formula; system; functional; remark; result
a Ge dangling bond (backed by two O and one Ge) with P in place of the Ge near the interface of GeO2 on Ge(001) (model 2); 1.2 Å into the amorphous GeO2 from interface 1; r2SCAN; "one site in one model; one charge is only metastable; the defect moves or rebonds away from this site; its depth differs with its charge; the same calculation in HSE06 missed its lab check"; "Fermi energy relative to the Ge VBM at which charge states +2 and 0 are equally stable -0.09 eV; Fermi energy relative to the Ge VBM at which charge states +1 and 0 are equally stable -0.29 eV"
interstitial oxygen near the interface between HfO2 and Ge(001); 0.5 Å into the Ge from interface 1, the upper (001) face of Ge against HfO2, bonded to 2 Ge at charge +2, bonded to 1 Ge + 1 Hf at charge -2; TASK; "one site in one model; includes a wider rearrangement of the stack; the defect moves or rebonds away from this site; not converged with the cell's size; its depth differs with its charge; the same calculation in HSE06 missed its lab check"; Fermi energy relative to the Ge VBM at which charge states 0 and -2 are equally stable 0.68 eV